Task: estimate the r²SCAN+rVV10 result for InGa3Sb3As (R3m).
Answer: ΔEf -0.2 eV per atom